Crystal; Space group; Functional; Result; lab value
In2GaAlO6; R3; HSE06@PBE; computed min. direct gap 3.554 eV; -
rutile titanium dioxide; P4_2/mnm; SCAN; "polycrystalline shear modulus in the Voigt-Reuss-Hill approximation 108.7 GPa; E_VRH 282.9 GPa; elastic tensor component C11 284.7 GPa; elastic tensor component C12 215.1 GPa; elastic tensor component C13 165.0 GPa"; shear modulus = 109.48 GPa (rutile, single crystal, 298 K, Hill average from single-crystal constants, Brillouin scattering), Young's modulus = 282 GPa (rutile, polycrystal, 298 K), C11 = 271.4 GPa (rutile, single crystal, 298 K, adiabatic), C12 = 176 GPa (rutile, single crystal, 293 K), C13 = 146 GPa (rutile, 298 K)